[PET-MAD, on structures that it relaxed and DFT didn't] (101) Mn₃VP₄ surface (#6) (remark: on the second side of (101), next to Mn and P): MLIP energy of adjacent coadsorbed H₂ fragments (MLIP-relaxed structures) = -0.69 eV
[the study of a defect in HSE06 (with r2SCAN's lattice and size correction)] zirconium(IV) oxide (#29), substitutional Sb on the Zr site (Sb_Zr): EC − ED (HSE06) = 2.27 eV, HSE06 defect acceptor level above the VBM = 3.23 eV, deepest defect energy level above the VBM or below the CBM, whichever is closer (DFT-HSE06) = 2.27 eV
[HSE06] InSbSi₂Te₆ (#146): theoretical band gap = 0.97 eV
[r²SCAN] (02-21) CuCo surface (#166): E_surf = 2.16 J/m2